Simulation summary

Compound; Functional; Remark; Result
the reaction cyclo[CCCH(O)CHCH]* → CCHCHCH(C)O* on Ru(10-11); harmonic transition-state theory on rev-vdW-DF2; "this method missed its lab check on barriers; the saddle has no imaginary mode on a rigid slab; DFT didn't follow the whole path"; "log₁₀ of the forward rate constant kf (s⁻¹) at 200 °C 10.2; log₁₀ of the forward rate constant kf (s⁻¹) at 300 °C 10.8; log₁₀ of the forward rate constant kf (s⁻¹) at 400 °C 11.3; log10 of the reverse rate constant in s⁻¹ at 300 °C 3.0"
decomposition of surface-bound SiF3CH3 to surface-bound SiF2CH3 and fluorine adatom on Mo(110); harmonic transition-state theory on rev-vdW-DF2; "this method missed its lab check on barriers; DFT didn't follow the whole path"; "log₁₀ of the forward rate constant kf (s⁻¹) at 200 °C 8.2; log₁₀ of the forward rate constant kf (s⁻¹) at 300 °C 8.7; log₁₀ of the forward rate constant kf (s⁻¹) at 400 °C 9.0; log10 of the backward rate constant in site⁻¹ s⁻¹ at 300 °C and unit coverages 3.3; log10 of the reactive sticking coefficient at 300 °C -4.2"